Simulation summary

- BaGa₂Ge₂La (P3̄m1): HSE06 DOS near EF (about ±0.2 eV) 0.463 states/eV per atom
- ordered Rb₀.₇₅K₀.₂₅I (Cmmm): r²SCAN lowest zone-center optical phonon frequency (negative if imaginary) 25.86 cm-1, orientationally averaged electronic relative permittivity εr,∞ 2.663, polarization-averaged long-wavelength refractive index 1.632
- Ca₂GaIrRuSi (Pmm2), +2.25% shear strain between [010] and [100]: WC DOS near EF (about ±0.2 eV) 0.304 states/eV per atom
- GaInN₃Sc (P3m1), +0.75% uniaxial strain along [0001]: PBE0 calculated electronic band gap 3.48 eV